Computed values

crystal & space group & functional & modulus of rigidity (G) [GPa] & Young's modulus of elasticity [GPa] & expt. \\
\hline
BaAlGe & P-6m2 & r2SCAN+rVV10 & 39 & 93 & - \\
Ni5Rh3 & Cmmm & r²SCAN & 104 & 270 & - \\
lanthanum silver oxysulfide & P4/nmm & r2SCAN+rVV10 & 41 & 105 & - \\
AsCo$_{2}$Sn & P2$_{1}$/c & r2SCAN+rVV10 & 83 & 209 & - \\
As$_{2}$LiPd$_{2}$Sr & P-3m1 & r²SCAN & 33 & 87 & - \\
S$_{4}$SbY$_{6}$ & Cmcm & r2SCAN+rVV10 & 44 & 114 & - \\
B-tantala & - & r²SCAN & 78 & 197 & Ta2O5 (amorphous): Young's modulus 140 GPa (film); Ta2O5 (phase not stated): shear modulus 58 GPa (effective C44 of textured sputtered film, surface acoustic waves) \\
ThTiSi3 & P63/mmc & r²SCAN & 83 & 204 & - \\
O$_{7}$Sm$_{3}$Ta & C222$_{1}$ & r²SCAN & 82 & 207 & - \\
Ba$_{15}$Ge$_{16}$Si$_{16}$V & P1 & r²SCAN & 31 & 77 & - \\
holmium orthovanadate & I4$_{1}$/a & r²SCAN & 67 & 177 & - \\
Ag$_{8}$CoF$_{28}$Sc$_{4}$Zn$_{3}$ & P-1 & r²SCAN & 22 & 59 & - \\